{"compound": "Al atom inserted into amorphous SiBCN containing 8% H", "system": "averaged over the lowest-energy site in each cell", "method": "PBEsol on r²SCAN geometries", "remark": "not checked against measurements; the glass is a bond-switching model; the guest binds to a flaw of the glass in some cells; this method may prefer other sites; a charge between them is left out, as it didn't stay on the guest; inside a band", "transition level above valence band (+3/+1) [eV]": -0.20}
{"compound": "HfZrO4 (HZO)", "space_group": "Pc, no. 7", "system": "defect pair of substitutional nitrogen on the oxygen site and substitutional aluminum on the hafnium site, ordered alloy, lowest-energy configuration for each charge state", "method": "DFT (r2SCAN)", "remark": "the pair may not be bound; its two charges lie on unlike sites or axes; not checked against measurements", "transition level above valence band (+1/-2) [eV]": 1.62, "pressure coefficient of the transition level's height above the valence band (+1/-2) [meV/GPa]": -3, "pressure coefficient of the transition level's depth below the conduction band (+1/-2) [meV/GPa]": 16}
{"compound": "Cu_Mo defect in a free-standing 2H-MoTe2 monolayer", "method": "r²SCAN+rVV10", "remark": "such values missed their lab check", "transition level above valence band (0/-1) [eV]": 0.76, "transition level below conduction band (0/-1) [eV]": 0.41, "transition level relative to the vacuum level (0/-1) [eV]": -4.31, "transition level above valence band (-1/-2) [eV]": 1.35, "transition level below conduction band (-1/-2) [eV]": -0.18, "transition level relative to the vacuum level (-1/-2) [eV]": -3.72}
{"compound": "3R-molybdenum disulfide", "system": "cobalt at an interstitial site", "method": "hybrid DFT (HSE06)", "remark": "a lower state may be missing; less sure for a partly filled d or f shell; a charge may not be stable; this method missed its lab check", "transition level above valence band (+2/+1) [eV]": 0.08, "transition level below conduction band (+2/+1) [eV]": 1.26}
{"compound": "4H-silicon carbide", "space_group": "P63mc, no. 186", "system": "substitutional erbium on the silicon site, Wyckoff 2a site, 4-fold coordinated by C, mean neighbour distance 1.88 Å", "method": "hybrid DFT (HSE06)", "remark": "the host's gap may be too narrow; not checked against measurements; 4f levels left out", "transition level above valence band (+1/0) [eV]": 0.22, "transition level below conduction band (+1/0) [eV]": 2.92, "transition level above valence band (0/-1) [eV]": 0.71, "transition level below conduction band (0/-1) [eV]": 2.43, "expt.": "SiC (4H, P63mc): defect level above the valence band = 0.75 eV (for Er, donor, DLTS)"}
{"compound": "zinc-blende SiGe", "space_group": "F-43m", "system": "Ta on Si's site, an ordered alloy, net spin 1 μB at charge 0 and 2 μB at charge -1", "method": "HISS", "remark": "this method missed its lab check", "transition level above valence band (0/-1) [eV]": 0.82, "transition level below conduction band (0/-1) [eV]": 0.53}
{"compound": "As2Se3", "space_group": "C2/m", "system": "W on As's site, on the 4i site with 6 Se neighbours at a mean 2.68 Å", "method": "DD-RSH-CAM", "remark": "spin-orbit coupling matters here, and is left out; less sure for a partly filled d or f shell; a charge may not be stable; this method missed its lab check", "transition level above valence band (+3/+1) [eV]": 0.25, "transition level below conduction band (+3/+1) [eV]": 0.68, "transition level above valence band (-1/-4) [eV]": 0.93, "transition level below conduction band (-1/-4) [eV]": 0.01}
{"compound": "S on Hf's site in free-standing monolayer 1T-HfS2", "method": "dielectric-dependent range-separated hybrid r²SCAN", "remark": "one charge is never the lowest in HSE06 (negative U); a charge is only barely stable; such values missed their lab check", "transition level above valence band (0/-1) [eV]": 2.27, "transition level below conduction band (0/-1) [eV]": 0.79, "transition level relative to the vacuum level (0/-1) [eV]": -5.23, "transition level above valence band (-1/-2) [eV]": 2.33, "transition level below conduction band (-1/-2) [eV]": 0.73, "transition level relative to the vacuum level (-1/-2) [eV]": -5.17}